Computed values

According to HSE06, magnesium zinc cadmium oxide (MgZn2Cd3O6) [Cm, No. 8] (remark: doubtful: it includes the strain energy of another functional's geometry) has a mixing energy relative to MgZn5O6 and MgCd5O6 in the Cm structure of 17.09 meV per atom.

At the PBEsol level, a neutral Ga vacancy (next to 4 P) in In3Ga2P4As [Cm] (30-atom cell, from the pure elements) (remark: doubtful) shows a defect formation energy of 4.1 eV.

At the r²SCAN level, In3Al2P3As2 [Cm] shows an a of 13.60 Å, a lattice parameter b of 4.103 Å, a c-axis length of 10.05 Å and a cell angle beta (conventional cell) of 119.4 °.

At the r²SCAN level, the (010) surface plane of indium gallium aluminum antimonide (InGaAlSb3) [Cm, No. 8] (13.3 Å thick film) shows an electron affinity (EA) of 4.0 eV.

According to vdW-DF-C09, a (001)-oriented film of Ni2Cu3 intermetallic (slab thickness ca. 12 Å, Miller indices {110} in the underlying cubic lattice, Au substitution at the outermost Cu positions) has a work function φ of 5.2 eV.

According to PBE, a Cd dopant on a Ga site in indium gallium zinc oxide (InGaZnO4) [R3m, No. 160] (1-in-4 replacement) (remark: doubtful: it includes the strain energy of another functional's geometry) has a substitutional energy of 3.6 eV.

According to PET-OMAD-S (machine-learned potential), a neutral Te vacancy (site 3 of 4) in tungsten molybdenum telluride (WMo3Te8) [Imm2, No. 44] (relative to the pure elements, supercell of 24 atoms) (remark: doubtful: it includes the strain energy of another functional's geometry) has a defect formation energy of 3.1 eV.

According to optB88-vdW, neutral Ti on the Mo site (site 1 of 2) in titanium molybdenum rhenium sulfide (TiMo2ReS8) [Pmm2, No. 25] (relative to the pure elements, supercell of 24 atoms) (remark: doubtful: it includes the strain energy of another functional's geometry) has a defect formation energy of -2.3 eV.

At the HSE06@PBE level, a neutral Se-on-S antisite (site 2 of 5) in Zn6S5Se [Cm] (24-atom cell) shows a theoretical largest eigenvalue gap in the neighborhood of the Fermi level of 2.816 eV and a theoretical gap between the highest occupied and lowest unoccupied levels of 2.816 eV.

According to PBEsol, a neutral B vacancy in AlB2-type YB2 (yttrium-rich, 24 atoms/cell) (remark: doubtful: it includes the strain energy of another functional's geometry) has a defect formation energy of 1.3 eV.

According to PBE, the (110) surface plane of iron cobalt boride (FeCoB) [Fmmm, No. 69] (5.3 Å thick film) has a net magnetization of 1.1 μ_B/atom.

At the PBE level, a Ga dopant on a Si site (next to 3 C and 1 Si) in Ge3Si3C2 [R3m, No. 160] (1-in-12 replacement) shows a density of states within about 0.4 eV of the Fermi energy of 0.090 states/eV per atom.